{"compound": "intermetallic TiCu2 (010)", "space_group": "Cmcm", "system": "9.0 Å thick", "method": "PBEsol", "average nearest-neighbor distance ⟨dNN⟩ [angstrom]": 2.519, "height difference between the highest and lowest nuclei in the film [angstrom]": 6.998, "minimum interatomic distance [angstrom]": 2.483}
{"compound": "In5GaTeSe5", "space_group": "Cm", "system": "sheet, 2 layers", "method": "PBEsol+D3(BJ)", "remark": "doubtful", "ionisation energy [eV]": 5.5}